Computed values

HSE gives a P substitutional on Te (next to 1 Cu and 2 Pd) in PdCuTe4 (P2/m, monoclinic) (1 of 32 replaced) a substitution energy E_sub of 0.6 eV.

GGA-PBEsol predicts that a Ba substitutional on Ca (site 2 of 3) in SrCa3Hf4O12 (Pm, monoclinic) (1 of 6 replaced) has a substitution energy E_sub of 0.5 eV.

r²SCAN+rVV10 predicts that a Pb substitutional on Al (site 2 of 3) in In2Ga3Al3P8 (Pm, monoclinic) (1 of 6 replaced) has a substitution energy E_sub of 2.6 eV.

r²SCAN+rVV10 gives a H substitutional on O (4-fold site) in NiCu3O6 (Cmmm, orthorhombic) (1 of 18 replaced) (remark: doubtful: it includes the strain energy of another functional's geometry) a substitution energy E_sub of 1.6 eV.

r²SCAN+D3(BJ) predicts that I substituting for Se (site 2 of 3) in InGa3TeSe3 (P3m1) (1 in 12) (remark: doubtful) has a substitution energy E_sub of 1.3 eV.

GGA-PBEsol gives a S substitutional on Cl (site 1 of 3) in CsAlCl4 (Pnma, orthorhombic) (1 of 32 replaced) a substitution energy E_sub of 2.9 eV.

GGA-PBEsol gives Bi substituting for Ti in B2 TiCo (Pm-3m) (1 in 16) a substitution energy E_sub of 1.8 eV.

r²SCAN predicts that a Mg substitutional on Ti in TiCuAl6 (P4/mmm, tetragonal) (1 of 4 replaced) has a substitution energy E_sub of 1.5 eV.

PET-OMat-S (machine-learned potential) predicts that a Ba substitutional on La in MgLa2GeO6 (R-3, rhombohedral) (1 of 6 replaced) has a substitution energy E_sub of 3.6 eV.

MACE-MPA-0+D3(BJ) (machine-learned potential) gives Ga substituting for Cd (next to 4 Se) in Cd3Se2Te (P31m) (1 in 18) a substitution energy E_sub of 0.6 eV.

r²SCAN gives a Zr substitutional on Cu in ilmenite-type CuVO3 (R-3, rhombohedral) (1 of 8 replaced) a substitution energy E_sub of -6.1 eV.

DFT-LDA predicts that a Sn substitutional on Ge in MgYGe (I4/mmm, tetragonal) (1 of 10 replaced) (remark: doubtful: it includes the strain energy of another functional's geometry) has a substitution energy E_sub of 0.3 eV.

rMS-RPBEl gives Ag substituting for Ru in Mo3Ru (Pm-3n) (1 in 8) (remark: doubtful: it includes the strain energy of another functional's geometry) a substitution energy E_sub of 1.5 eV.

r²SCAN gives a substitutional Pd atom (site 2 of 2) in 4H-Ge (1 of 32 replaced) (remark: doubtful) a substitution energy E_sub of 0.6 eV.

r²SCAN gives an In substitutional on Au (site 2 of 5) in Au12Ag3Al (P4/mmm, tetragonal) (1 of 24 replaced) (remark: doubtful) a substitution energy E_sub of 0.1 eV.

GGA-PBEsol gives Sb substituting for Te (site 6 of 8) in Cd3Zn5Te8 (Cm) (1 in 24) a substitution energy E_sub of 1.4 eV.

PET-OMAD-S+D3(BJ) (machine-learned potential) gives a Se substitutional on Sb (site 3 of 4) in InAl5As2Sb4 (P3m1, trigonal) (1 of 12 replaced) a substitution energy E_sub of -0.9 eV.

WC gives a Sb substitutional on Zn (site 4 of 5) in MgHg2Zn5S8 (P3m1, trigonal) (1 of 15 replaced) (remark: doubtful: it includes the strain energy of another functional's geometry) a substitution energy E_sub of 2.9 eV.

r²SCAN+D3(BJ) gives a Sb substitutional on Te (site 2 of 3) in Hf2STe3 (Pm, monoclinic) (1 of 12 replaced) a substitution energy E_sub of 1.7 eV.

DFT-LDA gives a Bi substitutional on Sn in Cu2CdSnS3Se (Cm, monoclinic) (1 of 4 replaced) (remark: doubtful: it includes the strain energy of another functional's geometry) a substitution energy E_sub of 1.2 eV.

r²SCAN gives a Pb substitutional on In (site 2 of 3) in In3Al2N3P2 (Cm, monoclinic) (1 of 9 replaced) a substitution energy E_sub of 2.1 eV.

r²SCAN+rVV10 gives an In substitutional on Sn in NbSnS2Se2 (P-3m1, trigonal) (1 of 4 replaced) a substitution energy E_sub of -0.1 eV.

WC predicts that K substituting for Sr (10-fold site) in Sr3AlO4F (I4/mcm) (1 in 12) (remark: doubtful: it includes the strain energy of another functional's geometry) has a substitution energy E_sub of 4.0 eV.

HSE predicts that Cd substituting for Ag in AgIBr2 (C2/m) (1 in 8) has a substitution energy E_sub of -0.3 eV.

optB88-vdW gives an In substitutional on Cd (site 2 of 5) in Cd5Zn3S8 (P3m1, trigonal) (1 of 15 replaced) (remark: doubtful: it includes the strain energy of another functional's geometry) a substitution energy E_sub of 0.9 eV.

r²SCAN+D3(BJ)-ATM predicts that a Si substitutional on As (site 2 of 2) in Ba2GeAs2 (P2_1/c, monoclinic) (1 of 16 replaced) (remark: doubtful: it includes the strain energy of another functional's geometry) has a substitution energy E_sub of 2.2 eV.

GGA-PBEsol gives a Cd substitutional on In (next to 8 In and 4 Y) in YScIn6 (P4/mmm, tetragonal) (1 of 24 replaced) a substitution energy E_sub of 0.1 eV.

HSE predicts that a vanadium substitutional on Ti in K2TiO3 (Cmcm, orthorhombic) (1 of 6 replaced) has a substitution energy E_sub of 1.6 eV.

PET-OMat-S (machine-learned potential) gives Sb substituting for Ge (site 6 of 9) in Ge9Si7 (P3m1) (1 in 27) a substitution energy E_sub of 0.7 eV.

SevenNet-0 (machine-learned potential) predicts that an In substitutional on Pb in PbBiO2F (P2_1/m, monoclinic) (1 of 6 replaced) has a substitution energy E_sub of 0.1 eV.

HSE gives a Li substitutional on Cu in L12 PdCu3 (Pm-3m, cubic) (1 of 24 replaced) (remark: doubtful: it includes the strain energy of another functional's geometry) a substitution energy E_sub of -0.5 eV.

GGA-PBEsol gives a Te substitutional on S (site 4 of 6) in a sheet of Sb3AsS6 (1 of 18 replaced) a substitution energy E_sub of 0.6 eV.